When NaV₃Br₈ (R-3m, no. 166) is calculated with HSE06, the calculated band gap is 0.50 eV.

When TiPtCuAl (F-43m) is calculated with r2SCAN, the calculated band gap is 0.00 eV.

We ran r2SCAN on La₂CuSn₃ (Fmmm, no. 69) and found that its calculated band gap is 0.00 eV.

We ran GW (G₀W₀@HSE06) on In₅SnSb₃Te (P1, no. 1) and found that its calculated band gap is 0.29 eV.

When Ca₅Ge₂P₆ (Pbam, no. 55) is calculated with HSE06, the calculated band gap is 0.46 eV.

When Sc₃CuAl₃Si₂ (P-62m, no. 189) is calculated with r2SCAN, the calculated band gap is 0.00 eV.

When Sr₂AgSi₂ (C2/m, no. 12) is calculated with r2SCAN, the calculated band gap is 0.00 eV.

When Tl9AmSe6 (I4/m) is calculated with r²SCAN+rVV10, the calculated band gap is 0.00 eV.